| crystal | system | method | remark | electric quadrupole coupling constant C_Q of the O-17 nucleus [MHz] | η (EFG) |
|---|---|---|---|---|---|
| low-density amorphous structure of InGaZnO₄ at 5.53 grams per cubic centimetre | O atom (bonded to 3 In and 1 Zn; 3.61 Å from the defect) at interstitial H (charge -1; as a hydroxyl; nearest metals Zn at 2.4 Å, Ga at 2.5 Å, In at 2.5 Å, In at 2.8 Å and Ga at 3.2 Å) | r2SCAN | such values missed their lab check; a learned potential made the glass; metals trap two of the electrons, and in HSE06 such forms are almost never as stable as charge +1; includes a lasting rearrangement of the glass | 2.08 | 0.21 |